DFT results

CaNbN2 (#166); r²SCAN; net spin moment: 0.00 Bohr magnetons per atom
PbBi2S4 (#166); r2SCAN+rVV10; net spin moment: 0.00 Bohr magnetons per atom
LaAcTh4 (P3m1); r2SCAN+rVV10; net spin moment: 0.00 Bohr magnetons per atom
Bi2Pd2Pt7Te6 (#160); r2SCAN+rVV10; net spin moment: 0.00 Bohr magnetons per atom
ordered Rb0.375K0.625NbN2 (#7); r²SCAN; net spin moment: 0.00 Bohr magnetons per atom
ZrS3 (P21/m); r2SCAN+rVV10; net spin moment: 0.00 Bohr magnetons per atom
ScAlCO (#186); r2SCAN+rVV10; net spin moment: 0.00 Bohr magnetons per atom
Ba2Ru (Fm-3m); r2SCAN+rVV10; net spin moment: 0.00 Bohr magnetons per atom